DFT results

[DFT-HSE06] rock-salt PbTe (Fm-3m): theoretical minimum direct band gap = 1.232 eV; vs measured: smallest direct gap = 0.32 eV (rocksalt, 300 K, direct)
[HSE06@PBE] Ge2Bi2Te5 (Cm), +0.75% uniaxial strain along [100]: theoretical minimum direct band gap = 0.597 eV